Computed values

formula  symmetry  measured  theory  result
CsTaH2Cl8  P-1  -  r²SCAN+rVV10  hull distance 10 meV/atom; cohesive energy 3.51 eV per atom; calculated density 3.31 g/cc; formation enthalpy with spin-orbit coupling -1.483 eV per atom
post-titanite CaGe₂O₅  -  CaGe2O5 (phase not stated): density 4.86 g/cm³  r2SCAN  hull distance 0.0 meV/atom; cohesive energy 5.29 eV per atom; calculated density 5.08 g/cc
chalcopyrite zinc tin diarsenide  -  density 5.53 g/cm³ (298 K, pycnometry), formation enthalpy -58.6 kJ/mol  r²SCAN+rVV10  hull distance 0.0 meV/atom; cohesive energy 3.07 eV per atom; calculated density 5.55 g/cc; formation enthalpy with spin-orbit coupling -0.247 eV per atom
tetragonal In₂CuAgS₄  I4̄, no. 82  -  r2SCAN  hull distance 6 meV/atom; cohesive energy 3.52 eV per atom; calculated density 4.81 g/cc